{"compound": "am-InGaZnO₄", "system": "In atom (bonded to 6 O; 3.86 Å from the defect) at an O vacancy holding two H (charge 0; as two H on metals; the missing O was bonded to 2 Ga and 1 Zn; nearest metals Ga at 1.9 Å, Zn at 2.1 Å, Ga at 2.5 Å, Ga at 3.1 Å and Zn at 3.4 Å)", "method": "LAK on r2SCAN geometries", "remark": "such values missed their lab check, which had only other elements; a learned potential made the glass; the sign means little, as η is near 1", "¹¹⁵In quadrupolar coupling constant C_Q [MHz]": 203}